DFT results

When the recoil ejection of SiHCl2 from the surface of HCl-modified H:Si(100)-(2×1) (2.5 added HCl/nm², originally one H per dimer atom) (surface-normal impulse toward the vacuum on all of SiHCl2, linked to the slab by 1 Si–Si bond, its Si located 1.08 Å below the uppermost atom, 1.18 nm² cell at 0 K) is calculated with r²SCAN molecular dynamics (remark: this method missed its lab check on differences between elements' cohesive energies; the threshold for a recoil of one of its atoms alone could be quite different), the threshold recoil energy is 4.20 eV and the ratio of the threshold recoil energy to the frozen-atom removal energy is 1.45.